DFT results

When the GaAs1−xSbx (x = 0.875)/Al0.3125Ga0.6875As0.25Sb0.75 interface, (001) orientation, at the in-plane lattice constant of AlAs0.25Sb0.75 is calculated with HSE06+SOC, the valence-band offset (GaAs0.125Sb0.875 minus Al0.3125Ga0.6875As0.25Sb0.75) is 0.186 eV and the computed Eg(GaAs0.125Sb0.875) is 0.581 eV. When the SrSnO3/AgNbO3 interface, (001) orientation, at the in-plane lattice constant of GdScO3 is calculated with a dielectric-dependent hybrid+SOC, the valence-band offset (SrSnO3 minus AgNbO3) is -1.39 eV, the computed Eg(SrSnO3) is 4.50 eV and the computed Eg(AgNbO3) is 2.27 eV. We ran HSE06+SOC on the Ge/GaAs1−xPx (x = 0.375) interface, (110) orientation, at the in-plane lattice constant of GaAs and found that its valence-band offset (Ge minus GaAs0.625P0.375) is 0.696 eV, its computed Eg(Ge) is 0.711 eV and its computed Eg(GaAs0.625P0.375) is 1.55 eV. When the KTaO3/LaScO3 interface, (001) orientation, at the in-plane lattice constant of LaScO3 is calculated with a dielectric-dependent hybrid+SOC, the valence-band offset (KTaO3 minus LaScO3) is 0.0623 eV, the computed Eg(KTaO3) is 3.65 eV and the computed Eg(LaScO3) is 6.17 eV. We ran a dielectric-dependent hybrid+SOC on the AgNbO3/SrSnO3 interface, (001) orientation, at the in-plane lattice constant of Ba0.5Pb0.5TiO3 and found that its valence-band offset (AgNbO3 minus SrSnO3) is 1.37 eV, its computed Eg(AgNbO3) is 2.27 eV and its computed Eg(SrSnO3) is 4.49 eV. We ran HSE06+SOC on the AlxGa1−xN (x = 0.1875)/AlxGa1−xN (x = 0.5) interface, (0001) orientation, at the in-plane lattice constant of Al0.1875Ga0.8125N (remark: this method failed a lab check: barrier for holes) and found that its valence-band offset (Al0.1875Ga0.8125N minus Al0.5Ga0.5N) is 0.238 eV. When the CaSnO3/PbTiO3 interface, (001) orientation, at the in-plane lattice constant of La0.5Y0.5ScO3 is calculated with a dielectric-dependent hybrid+SOC, the valence-band offset (CaSnO3 minus PbTiO3) is -1.89 eV, the computed Eg(CaSnO3) is 4.79 eV and the computed Eg(PbTiO3) is 2.36 eV. We ran a dielectric-dependent hybrid+SOC on the CaSnO3/AgNbO3 interface, (001) orientation, at the in-plane lattice constant of Sr0.5Ca0.5HfO3 and found that its valence-band offset (CaSnO3 minus AgNbO3) is -1.50 eV, its computed Eg(CaSnO3) is 4.61 eV and its computed Eg(AgNbO3) is 2.21 eV. When the ZnS1−xTex (x = 0.5)/InxAl1−xP (x = 0.125) interface, (110) orientation, at the in-plane lattice constant of GaAs0.71P0.29 is calculated with HSE06+SOC, the valence-band offset (ZnS0.5Te0.5 minus In0.125Al0.875P) is 0.451 eV, the computed Eg(ZnS0.5Te0.5) is 2.21 eV and the computed Eg(In0.125Al0.875P) is 2.16 eV. We ran HSE06+SOC on the Si1−xGex (x = 0.90625)/ZnS1−xSex (x = 0.625) interface, (110) orientation, at the in-plane lattice constant of GaAs and found that its valence-band offset (Si0.09375Ge0.90625 minus ZnS0.375Se0.625) is 1.68 eV, its computed Eg(Si0.09375Ge0.90625) is 0.745 eV and its computed Eg(ZnS0.375Se0.625) is 2.41 eV. When the AgNbO3/NaSbO3 interface, (001) orientation, at the in-plane lattice constant of NaSbO3 is calculated with a dielectric-dependent hybrid+SOC, the valence-band offset (AgNbO3 minus NaSbO3) is 1.98 eV, the computed Eg(AgNbO3) is 1.98 eV and the computed Eg(NaSbO3) is 3.82 eV. We ran a dielectric-dependent hybrid+SOC on β-Ga2O3/β-Al0.75In0.25GaO3 on β-Al0.5Ga1.5O3(001) (remark: this method failed a lab check: barrier for holes) and found that its valence-band offset (β-Ga2O3 minus β-Al0.75In0.25GaO3) is 0.0177 eV. When the SrxCa1−xHfO3 (x = 0.5)/KNbO3 interface, (001) orientation, at the in-plane lattice constant of Sr0.5Ca0.5HfO3 is calculated with a dielectric-dependent hybrid+SOC, the valence-band offset (Sr0.5Ca0.5HfO3 minus KNbO3) is -0.617 eV, the computed Eg(Sr0.5Ca0.5HfO3) is 6.49 eV and the computed Eg(KNbO3) is 2.82 eV. When β-Al0.75In0.25GaO3/β-Al1.5Ga0.5O3 on β-Al1.25In0.25Ga0.5O3(−201) is calculated with a dielectric-dependent hybrid+SOC (remark: this method failed a lab check: barrier for holes), the valence-band offset (β-Al0.75In0.25GaO3 minus β-Al1.5Ga0.5O3) is 0.463 eV. We ran HSE06+SOC on the In0.375Al0.625P0.9375Sb0.0625/ZnSe1−xTex (x = 0.3125) interface, (110) orientation, at the in-plane lattice constant of GaAs and found that its valence-band offset (In0.375Al0.625P0.9375Sb0.0625 minus ZnSe0.6875Te0.3125) is -0.0967 eV, its computed Eg(In0.375Al0.625P0.9375Sb0.0625) is 1.91 eV and its computed Eg(ZnSe0.6875Te0.3125) is 1.94 eV. We ran a dielectric-dependent hybrid+SOC on the NaxAg1−xTaO3 (x = 0.5)/NaTaO3 interface, (001) orientation, at the in-plane lattice constant of KTaO3 and found that its valence-band offset (Na0.5Ag0.5TaO3 minus NaTaO3) is 0.490 eV, its computed Eg(Na0.5Ag0.5TaO3) is 3.53 eV and its computed Eg(NaTaO3) is 4.06 eV. When the ZnO/MgxZn1−xO (x = 0.375) interface, (10−10) orientation, at the in-plane lattice constant of Al0.5625Ga0.4375N is calculated with HSE06+SOC (remark: this method failed a lab check: barrier for holes), the valence-band offset (ZnO minus Mg0.375Zn0.625O) is 0.404 eV. We ran a dielectric-dependent hybrid+SOC on the PbTiO3/NaSbO3 interface, (001) orientation, at the in-plane lattice constant of LSAT and found that its valence-band offset (PbTiO3 minus NaSbO3) is 2.21 eV, its computed Eg(PbTiO3) is 2.30 eV and its computed Eg(NaSbO3) is 3.64 eV. In the lab, the interface of GaN with AlN (wurtzite) shows a valence band offset of 0.8 eV (GaN's edge is the higher, (0001) face, average over both growth sequences, XPS). When the GaN/AlN interface, (10−10) orientation, at the in-plane lattice constant of Al0.3125Ga0.6875N is calculated with HSE06+SOC (remark: this method failed a lab check: barrier for holes), the valence-band offset (GaN minus AlN) is 0.831 eV. When the KTaO3/CaxPb1−xSnO3 (x = 0.5) interface, (001) orientation, at the in-plane lattice constant of KTaO3 is calculated with a dielectric-dependent hybrid+SOC, the valence-band offset (KTaO3 minus Ca0.5Pb0.5SnO3) is -0.776 eV, the computed Eg(KTaO3) is 3.77 eV and the computed Eg(Ca0.5Pb0.5SnO3) is 3.39 eV. When the interface of Ge with GaAs is measured, the valence band offset is 0.56 eV (Ge's edge is the higher). When the GaAs/Ge interface, (110) orientation, at the in-plane lattice constant of In0.25Ga0.75As is calculated with HSE06+SOC, the valence-band offset (GaAs minus Ge) is -0.576 eV, the computed Eg(GaAs) is 0.948 eV and the computed Eg(Ge) is 0.340 eV. We ran a dielectric-dependent hybrid+SOC on the β-Al0.5In0.25Ga1.25O3/β-AlxIn1−xGaO3 (x = 0.75) interface, (010) orientation, at the in-plane lattice constant of β-Al0.5In0.25Ga1.25O3 (remark: this method failed a lab check: barrier for holes) and found that its valence-band offset (β-Al0.5In0.25Ga1.25O3 minus β-Al0.75In0.25GaO3) is 0.0846 eV. We ran HSE06+SOC on the GaN/InxGa1−xN (x = 0.125) interface, (10−10) orientation, at the in-plane lattice constant of GaN (remark: this method failed a lab check: barrier for holes) and found that its valence-band offset (GaN minus In0.125Ga0.875N) is -0.146 eV. We ran HSE06+SOC on the Al0.125Ga0.875As0.375Sb0.625/Si0.0625Ge0.875Sn0.0625 interface, (110) orientation, at the in-plane lattice constant of ZnS0.4Te0.6 and found that its valence-band offset (Al0.125Ga0.875As0.375Sb0.625 minus Si0.0625Ge0.875Sn0.0625) is -0.143 eV and its computed Eg(Al0.125Ga0.875As0.375Sb0.625) is 0.822 eV.